## tetragonal Hf5Si4 (No. 92), (112) surface
r²SCAN results
γ_surf: 2.22 J/m²

## triclinic Tl4SiCS6 (No. 2), (-221) surface
r2SCAN+rVV10 results
γ_surf: 0.25 J/m²